Simulation summary

MEAM (force field) predicts that alpha-elemental magnesium (pressurized to 2 GPa) has a lowest optical phonon at the zone centre (negative if imaginary) of 145.2 cm⁻¹.

rVV10 gives germanium disulphide (GeS2) in Ibam ((001) plane strained biaxially by +1.2%) a mean electron mass of 0.62 electron masses.